DFT results

[DFT-PBEsol] Na2LiSbS4 (space group I-4), I-4 order with 33% unlike pairs: DOS near EF (about ±0.4 eV) = 0.620 states/eV per atom, configurational energy relative to the ordered I4̄ structure containing 100% unlike pairs = 240.3 meV per atom